First-principles data

reaction Ir(MeCp)(chd)* → Ir(chd)* + (MeCp)* on Ir(111) precovered with 5.6 CO per nm², 1.61 nm² cell, chd: 1,3-cyclohexadiene | rev-vdW-DF2 (remark: this method missed its lab check on clean surfaces' barriers; includes a transfer of charge that depends on the cell, and is probably overstated; DFT didn't follow the whole path) | barrier height from the adsorbed reactant to the transition state 0.81 eV
CH₃OH(ads) → CH₃O(ads) + H(ads) on Mo(110) at a CO precoverage of 7.1 nm⁻², 1.12 nm² surface supercell | RPBE//rev-vdW-DF2 (remark: the barrier may be too high, as the path starts above the reactants' lowest state) | barrier height from the adsorbed reactant to the transition state 0.52 eV | Ea,rev (from separately adsorbed products) 1.35 eV | ETS(covered) − ETS(clean), both relative to the gas phase 0.04 eV
the reaction Ru(CH2CHCHCH2)(CO)3* → Ru(CH2CHCHCH)(CO)3* + H* on Ru(0001) | rev-vdW-DF2 (remark: this method missed its lab check; a ligand is bound by another atom than usual) | barrier height from the adsorbed reactant to the transition state 0.29 eV
Rh(c-CH₂CH₂CHCHCH₂CHCHCH)* → Rh* + c-CH₂CH₂CHCHCH₂CHCHCH* on Rh(100) | r2SCAN+rVV10//rev-vdW-DF2 (remark: the same calculation in rev-vdW-DF2 missed its lab check; DFT didn't follow the whole path) | barrier height from the adsorbed reactant to the transition state 0.98 eV
the reaction CH2CH* → C2H2* + H* on Al-terminated NiAl(100) | rev-vdW-DF2 (remark: this method missed its lab check) | barrier height from the adsorbed reactant to the transition state 0.55 eV